Formula	Space group	Case	Functional	Result
tetragonal Ba2VS4	I4/mmm	(100)-oriented surface, 11.5 Å thin film	HSE06	calculated band gap 0.00 eV
rhombohedral YScAsTe	R3m	(11-20)-oriented surface, 6.0 Å thin film	HSE06	workfunction 3.38 eV
trigonal TiPt3Si6	P3m1	-	MACE-MPA-0 (machine-learned potential)	K0 137 GPa
Ti5Ni7	P-3m1	Cu substituting for Ni (12-fold site), 1 in 21	PBEsol	energy of substitution 0.64 eV
cubic TiRhCu4	F-43m	scandium incorporated on the titanium sublattice (ScTi), site fraction 1/4	PET-OMAD-S (machine-learned potential)	energy of substitution -0.60 eV
hexagonal CrSnO2	P63/mmc	aluminum incorporated on the chromium sublattice (AlCr), site fraction 1/8	PBEsol+DMFT	highest long-lived on-site d-electron moment in the paramagnetic (PM) phase 2.947 μ_B; largest unscreened (instantaneous) d-shell local moment 3.080 μ_B
hexagonal Ca3InO	P63/mmc	(11-20)-oriented surface, 10.2 Å thin film	MACE-MPA-0 (machine-learned potential)	surface formation energy 0.72 J m-2
orthorhombic LiO3	Imm2	(100)-oriented surface, 4.1 Å thin film	r²SCAN	surface formation energy 0.42 J m-2